Simulation summary

CuAgCdGeSTe₃ [P1] by SCAN (remark: doubtful: it includes the strain energy of another functional's geometry) → mixing enthalpy with respect to Cm Cu₂CdGeSTe₃ and Cm Ag₂CdGeSTe₃ -1.117 meV atom⁻¹